| formula | space group | system | theory | remark | result |
|---|---|---|---|---|---|
| m-ZrO<sub>2</sub> (001) slab in vacuum (P21/c, 6 cation layers) | - | 2×1 lateral cell (54 Å²), no adsorbates, 1 substitutional Ti at Zr sites, dopants in cation layer 1 from the surface | one-shot HSE06 on r²SCAN+rVV10 orbitals and geometries | the same calculation in r2SCAN+rVV10 missed its lab check | segregation energy from the film's middle (negative if favorable) -0.887 eV per Ti |
| Cu substituting for Al at the coincidence interface of RuAl(110) with Ta-terminated WC-type TaN(0001) | - | one solute atom per 1.51 nm², matched at 6:10 surface cells, rotated by 24.7°, TaN strained by 1.6% and -0.5% | RPBE | the same calculation in r2SCAN missed its lab check; an idealized interface, with no sites tried inside the TaN; the conductor would break within itself first | Rice-Wang change in the work of separation per solute atom (negative if embrittling) (solute on the TaN fracture surface) 1.01 eV |
| Si-Br acid hydrolysis of Si(SiH<sub>3</sub>)<sub>3</sub>-Br with H<sub>3</sub>O⁺ (halogen-etched Si cluster model, aqueous) | - | no explicit water beyond the model, etchant concentration 1 mol·L⁻¹, direct mechanism, no adduct formed | B3LYP-D4/C-PCM | this method missed its lab check; with so few waters the barrier may be far off | Gibbs energy rise at 25 °C (between the two points that set ωB97M-V's barrier) 180.2 kJ/mol |
| wurtzite GaN | P63mc | Be on Ga's site next to interstitial Be, charge +1, atom: Be with 4 N at 1.67 to 1.86 Å, 1 Be at 1.90 Å and 3 Ga at 2.31 to 2.41 Å, part of the defect | r²SCAN ΔSCF | such values missed their lab check, which had only other elements; functionals differ on Be's initial-state shifts | initial-state part of the Be 1s shift (relative to Be on Ga's site at charge -1) 1.93 eV; final-state (screening) part of the Be 1s shift (relative to Be on Ga's site at charge -1) -0.11 eV |
| CH<sub>2</sub>-bridged OSG (SiCOH) with CH<sub>2</sub> at 25% of the bridging sites (modeled as Si<sub>32</sub>C<sub>16</sub>O<sub>48</sub>H<sub>32</sub>) | - | reaction Si-C + HBr → Si-Br + H-C of one molecule with one Si-C bond, single site chosen for a low-energy transition state: bond length 1.87 Å, Si under attack with 2 O and 2 C neighbors, departing C with 2 H and 2 Si neighbors and angles to the bond of 109°, 110° and 111° | transition-state theory on r²SCAN+rVV10 | not checked against measurements; the glass is a bond-switching model; may be several orders of magnitude too high; the highest of 2 saddles; rough, as the saddle's unstable mode wasn't resolved; no tunnelling or back reaction | log10 of the rate constant in s⁻¹ (once the molecule is beside the bond, 25 °C) -11.6; log10 of the rate per bond in s⁻¹ (in equilibrium with the gas at 1 bar, 25 °C) -11.7 |
| MgAl2O4 spinel | Fd-3m | Pb on Mg's site | HSE | - | emission width at 300 K (electron capture at charge +1) 0.78 eV |
| α-aluminium oxide | - | pair made of a F dopant on an O site and a C dopant on an Al site, charge +1, spin 1/2, about C1 symmetry, nucleus: Al with 6 O at 1.76 to 2.17 Å, 3.14 Å from the atom with the most spin | HSE | - | quadrupole coupling eQVzz/h of ²⁷Al 7.50 MHz; field-gradient asymmetry η 0.86; net spin on the atom (in its Voronoi cell) 0.007 electrons; net s spin on the atom (in its PAW sphere) 0.001 electrons; net p spin on the atom (in its PAW sphere) 0.002 electrons; net d spin on the atom (in its PAW sphere) 0.001 electrons |
| gaseous Te(vinyl)Cl | - | name: chloro(vinyl)tellurium | binary-encounter-Bethe (BEB) theory on G0W0 levels//ωB97X-D3(BJ) | not checked against measurements | electron energy at the peak of the ionization cross section 62 eV |
| α-cristobalite SiO2(101) with 4.9 single silanols per nm² | - | band of the antisymmetric Si-O stretch of O bonded to two Si (one mode per cell) at the reacting site before the step O-SiMe3* + Sn(NMe2)4 → O-Sn(NMe2)3* + SiMe3(NMe2) (earlier: SiMe3(NMe2) binds at O-H and loses NMe2 as HNMe2), 1.6 nm² cell | GGA-PBEsol | not checked against measurements; rough, from few k-points | infrared intensity (per cell, summed over both in-plane directions) 15 km/mol |
| PH<sub>3</sub> on Co(0001) with every fcc hollow filled by H | - | non-dissociative adsorption, θ = 1.19 nm⁻² | r²SCAN+rVV10 | - | deformation energy of the surface 0.62 eV; deformation energy of the adsorbate 0.05 eV; interaction energy of the deformed adsorbate and surface -1.00 eV; nonlocal dispersion term of the adsorption energy -0.21 eV; zero-point energy change on adsorption 0.10 eV; highest harmonic wavenumber of the adsorbate 2413 cm-1 |
| zircon-type hafnium orthosilicate | - | pair made of H at an interstitial site and an O vacancy, charge -1, atom: O with 1 Si at 1.62 Å and 2 Hf at 2.24 to 2.32 Å, 4.1 Å from the defect | r²SCAN | the vacancy's electrons may be shared out unevenly | Bader charge of O (ground state) -1.49 e; change in the Bader charge of O (from the perfect crystal) -0.01 e |
| 3C-silicon carbide | F-43m, cubic | pair made of a N dopant on a C site and a B dopant on a Si site, 3C, charge state 0, point group C3v | PBEsol at r²SCAN's lattice | - | mean distance from B to 3 C neighbours (for the defect's B) 1.664 Å; mean distance from N to 3 Si neighbours (for the defect's N) 1.823 Å |
| reaction HF* → F* + H* on Si-terminated IrSi(011) (axes b < a < c) precovered with 10.2 F per nm² | - | 1.57 nm² surface supercell | harmonic transition-state theory on RPBE//rev-vdW-DF2 | the surface itself rearranges; the layer rearranges into a lower form than its reference; an adsorbed state may be short-lived; the layer has a lower arrangement that the search missed; counts from the reactant's rearranged layer; the search may have missed a lower arrangement of the layer; may include a further rebuilding of the surface | log10 of the forward rate constant in s⁻¹ (200 °C) 3.3; log10 of the forward rate constant in s⁻¹ (300 °C) 4.8; log10 of the forward rate constant in s⁻¹ (400 °C) 5.9 |
| HfO<sub>2</sub>:Ba (Pca2₁, 6.25% cation-site substitution, 3.12% of O sites vacant for charge balance) | - | (111)-oriented film, ε = +2% (biaxial), one Hf<sub>30</sub>Ba<sub>2</sub>O<sub>62</sub> special quasirandom structure, monodomain, x1 along the long cell axis, x3 along P referenced to fluorite | GGA-PBEsol | not checked against measurements; the polar phase is strongly distorted | elastic constant C11 262 GPa; elastic constant C22 319 GPa; elastic constant C33 340 GPa; elastic constant C23 93 GPa; elastic constant C13 76 GPa; elastic constant C12 86 GPa |
| cubic C (carbon) | Fd-3m, cubic | pair made of Mg at a substitutional site and Be at a substitutional site, charge +1, spin 1/2, about Cs symmetry, nucleus: C with 4 C at 1.54 to 1.55 Å, 2.39 Å from the atom with the most spin, mean of 2 alike | HSE | - | isotropic ¹³C hyperfine coupling a 21.2 MHz; axial ¹³C hyperfine coupling b (A∥ = a + 2b) 4.85 MHz; net spin on the atom (in its Voronoi cell) 0.034 electrons; net s spin on the atom (in its PAW sphere) 0.004 electrons; net p spin on the atom (in its PAW sphere) 0.024 electrons |
| amorphous Ga-Zn oxide (Ga:Zn = 1:5) | - | O atom (bonded to 1 Ga and 3 Zn; 3.21 Å from the defect) at an O vacancy holding two H (charge 0; as two H on metals; the missing O was bonded to 1 Ga and 3 Zn; nearest metals Ga at 1.6 Å, Zn at 2.1 Å, Zn at 2.2 Å, Zn at 3.0 Å and Zn at 3.5 Å) | LAK on r²SCAN geometries | such values missed their lab check; a learned potential made the glass; includes a lasting rearrangement of the glass | quadrupole coupling C_Q of ¹⁷O 2.76 MHz |
| a-GaZnO (Ga:Zn = 1:1) | - | O atom (bonded to 2 Ga and 1 Zn; 3.37 Å from the defect) at an O vacancy holding two H (charge 0; as two H on metals; the missing O was bonded to 2 Ga and 1 Zn; nearest metals Ga at 1.8 Å, Zn at 2.0 Å, Zn at 3.0 Å, Zn at 3.1 Å and Ga at 3.2 Å) | LAK on r²SCAN geometries | such values missed their lab check; a learned potential made the glass; includes a lasting rearrangement of the glass; the sign means little, as η is near 1 | quadrupole coupling C_Q of ¹⁷O 3.72 MHz |
| CH<sub>3</sub>O* → HCHO* + H* on the Si-terminated Mo<sub>5</sub>Si<sub>3</sub>(110) surface | - | - | harmonic transition-state theory on rev-vdW-DF2 | this method missed its lab check on barriers | log10 of the forward rate constant in s⁻¹ (200 °C) -1.6; log10 of the forward rate constant in s⁻¹ (300 °C) 0.9; log10 of the forward rate constant in s⁻¹ (400 °C) 2.7; log10 of the backward rate constant in s⁻¹ (300 °C, per site at unit coverages) 0.9 |
| a-HfO<sub>2</sub> (6.7 OH/nm²) | - | band of the antisymmetric Hf-O stretch of OH bonded to two Hf (the higher in wavenumber of 2 such; one mode per cell) at the reacting site after the step O-HfCl3* + H2O → O-HfCl2(OH)* + HCl (earlier: HfCl4 binds at O-H and loses Cl as HCl), 1.2 nm² supercell | rev-vdW-DF2 | one small patch, and a learned potential made the glass; the product may have lower forms | mean length of the stretching bonds 2.086 Å |
| amorphous In-Ga-Zn oxide (In:Ga:Zn = 5:1:6) | - | Zn atom (bonded to 3 O; to 4 O without the defect; 3.60 Å from the defect) at interstitial H (charge -1; as a hydroxyl; nearest metals Zn at 2.3 Å, In at 2.5 Å, Ga at 2.8 Å, In at 3.0 Å and Zn at 3.2 Å) | HSE06 on r²SCAN geometries | such values missed their lab check; a learned potential made the glass; it may ionize in a larger cell; metals trap two of the electrons, and in HSE06 such forms are almost never as stable as charge +1; includes a lasting rearrangement of the glass | quadrupole coupling C_Q of ⁶⁷Zn 55.9 MHz |
| a-InGaO (In:Ga = 1:2) | - | O atom (bonded to 1 In and 2 Ga at 1.87 to 2.11 Å), melt-quench model no. 3, without defects | r²SCAN | such values missed their lab check; a learned potential made the glass | quadrupole coupling C_Q of ¹⁷O 6.10 MHz; field-gradient asymmetry η 0.56 |
| tetragonal ZrSiO<sub>4</sub> (zirconium orthosilicate) | I4<sub>1</sub>/amd, tetragonal | N dopant on an O site, charge +3, spin 1, about C1 symmetry, nucleus: N with 1 O at 1.29 Å and 2 Zr at 2.54 to 2.89 Å, part of the defect and with the most spin | DD-PBE0 on HSE06 geometries | this charge is never the stable one; a lower, rearranged state exists | isotropic ¹⁴N hyperfine coupling a 29.9 MHz; axial ¹⁴N hyperfine coupling b (A∥ = a + 2b) -21.9 MHz; quadrupole coupling eQVzz/h of ¹⁴N 2.40 MHz; net spin on the atom (in its Voronoi cell) 1.507 electrons |
| amorphous Ga-Zn oxide (Ga:Zn = 1:2) | - | O atom (bonded to 1 Ga and 3 Zn at 1.87 to 2.11 Å), defect-free, quenched sample 6 | HSE06 on r²SCAN geometries | such values missed their lab check; a learned potential made the glass | quadrupole coupling C_Q of ¹⁷O 2.91 MHz |
| gaseous Rh(hfac)(C2H4) | - | name: (ethylene)(hexafluoroacetylacetonato)rhodium | binary-encounter-Bethe (BEB) theory on Hartree-Fock orbitals with an ωB97M-V threshold | not checked against measurements | total electron-impact ionization cross section at 10 eV 0.242 Å²; total electron-impact ionization cross section at 12 eV 0.863 Å²; total electron-impact ionization cross section at 15 eV 2.39 Å²; total electron-impact ionization cross section at 20 eV 5.74 Å² |